DFT results

WC run on GeSc₂Te₄, two-dimensional structure, +0.8% uniaxial strain along a shortest lattice vector finished: ionization energy = 5.35 eV